DFT results

1. HfSiO4 (I41/amd), Bi on Hf's site, net spin 0 μB at charge +1 and 1 μB at charge 0: HISS (remark: such values missed their lab check) full width at half maximum of the emission band at 0 K for electron capture at charge +1 0.70 eV, free-to-bound emission linewidth at 0 K (hole capture in charge state 0) 0.61 eV
2. GaAs, Sn substitutional on As, spin magnetic moments of 1 and 0 μB in charge states 0 and -1, respectively: r2SCAN meta-GGA (remark: depends on the cell's size; such values missed their lab check) full width at half maximum of the emission band at 0 K for electron capture at charge 0 0.11 eV
3. InGaZnO4 (P2/m), Mg on Zn's site next to N on O's site, with its cations ordered, on the O site with 2 Ga + 2 Zn neighbours at a mean 2.03 Å, net spin 1 μB at charge 0 and 0 μB at charge -1: HISS (remark: the pair isn't bound at some charges; such values missed their lab check) free-to-bound emission linewidth at 0 K (hole capture in charge state -1) 0.51 eV
4. Si, substitutional Ga neighboring interstitial Mn, spin magnetic moments of 5 and 4 μB in charge states +1 and 0, respectively: DD-r2SCAN (remark: such values missed their lab check) full width at half maximum of the emission band at 0 K for electron capture at charge +1 0.09 eV, free-to-bound emission linewidth at 0 K (hole capture in charge state 0) 0.11 eV